First-principles data

| compound | symmetry | method | result |
|---|---|---|---|
| Co$_2$Ni$_2$Cu$_5$C | #156 | r2SCAN meta-GGA | mass density 8.64 g cm⁻³; formation energy with respect to competing phases 80 meV/atom; cohesive energy E$_c$ 4.51 eV atom⁻¹; N(E$_F$) 0.53 per eV per atom |
| BeAl$_2$SiO$_6$ | #2 | r2SCAN meta-GGA | mass density 3.63 g cm⁻³; formation energy with respect to competing phases 45 meV/atom; cohesive energy E$_c$ 6.39 eV atom⁻¹ |
| TiSn$_4$Ge$_3$O$_{12}$ | #148 | r2SCAN meta-GGA | mass density 4.95 g cm⁻³; formation energy with respect to competing phases 22 meV/atom; cohesive energy E$_c$ 5.04 eV atom⁻¹ |
| Bi$_2$P$_3$N$_7$ | #113 | r2SCAN meta-GGA | mass density 6.93 g cm⁻³; cohesive energy E$_c$ 4.24 eV atom⁻¹ |
| MgCd$_2$O$_3$ | #71 | r2SCAN meta-GGA | mass density 6.91 g cm⁻³; formation energy with respect to competing phases 70 meV/atom; cohesive energy E$_c$ 3.82 eV atom⁻¹ |
| Be4ZrN4 | Pnma | r2SCAN meta-GGA | mass density 3.90 g cm⁻³; cohesive energy E$_c$ 5.69 eV atom⁻¹ |
| LiBa$_3$LaSi$_2$N$_6$ | #9 | r2SCAN meta-GGA | mass density 5.07 g cm⁻³; cohesive energy E$_c$ 4.99 eV atom⁻¹ |
| Cs$_2$Sc$_3$MgIr$_8$Al$_2$Ge$_2$ | #139 | r²SCAN+rVV10 | mass density 10.44 g cm⁻³; cohesive energy E$_c$ 5.80 eV atom⁻¹; N(E$_F$) 0.474 per eV per atom |
| Na$_5$Ca$_7$Co$_4$N$_{12}$ | #6 | r2SCAN meta-GGA | mass density 3.04 g cm⁻³; formation energy with respect to competing phases 57 meV/atom; cohesive energy E$_c$ 3.94 eV atom⁻¹ |
| Zr$_3$Tl$_2$B$_4$ | #166 | r2SCAN meta-GGA | mass density 8.28 g cm⁻³; cohesive energy E$_c$ 5.70 eV atom⁻¹; N(E$_F$) 0.232 per eV per atom |
| Pt$_3$Zn | #166 | r2SCAN meta-GGA | mass density 18.23 g cm⁻³; cohesive energy E$_c$ 4.91 eV atom⁻¹; N(E$_F$) 0.77 per eV per atom |
| Mg5Tl2In12Si5As4P20 | I-4 | r2SCAN meta-GGA | mass density 4.25 g cm⁻³; formation energy with respect to competing phases 29 meV/atom; cohesive energy E$_c$ 3.39 eV atom⁻¹ |